First-principles data

crystal & space group & system & functional & formation energy for E$_{F}$ in the middle of the band gap [eV] \\
\hline
Cu$_{2}$CdGeSe$_{2}$S$_{2}$ & C2 & point defect Li$_{\mathrm{Cd}}$, under the most favorable growth conditions for the defect & r2SCAN with HSE06 band edges & 0.13 \\